Simulation summary

Crystal	Symmetry	Functional	Remark	Result
EuGdAgTe3	P21/m	r²SCAN+rVV10	-	per-atom electron population of the occupied Gd(4f) states 7.1; band center ε_4f − EF of occupied Gd states -6.13 eV; per-atom electron population of the occupied Te(5s) states 1.7; band center ε_5s − EF of occupied Te states -11.54 eV; per-atom electron population of the occupied Te(5p) states 4.6; band center ε_5p − EF of occupied Te states -3.01 eV
Sr2Y4Sb3N2	No. 139	r²SCAN+rVV10	-	mean atomic volume 25.9 Å³ per atom
Pt12CuZn3	No. 123	DFT-r2SCAN	-	dNN(Pt–Cu) 2.73 Å; smallest platinum–platinum separation d_min 2.73 Å; dNN(Pt–Zn) 2.75 Å
SnVSbO6	No. 102	r²SCAN+U	-	elastic constant C11 276 GPa; elastic constant C12 183 GPa; elastic constant C13 151 GPa; elastic constant C33 444 GPa; elastic constant C44 89.3 GPa; elastic constant C66 214 GPa
TiAl2Si	No. 139	DFT-r2SCAN	-	shear modulus G 92.9 GPa; Young's modulus of elasticity 223 GPa; Poisson's ratio 0.20; calculated density 3.64 g/cm3; bulk modulus 125 GPa; universal anisotropy index (5G_V/GR + KV/KR − 6) 0.43
θ-CuGa2	No. 123	DFT-r2SCAN	-	Cu-3d N(EF) per eV per Cu atom 0.085; Ga-4s N(EF) per eV per Ga atom 0.060; Ga-4p N(EF) per eV per Ga atom 0.22
KSmS2	No. 166	DFT-HSE06	4f levels left out	calculated min. direct gap 3.75 eV
Hf2Co3Zn	No. 166	DFT-r2SCAN	-	ΔEf -0.24 eV/atom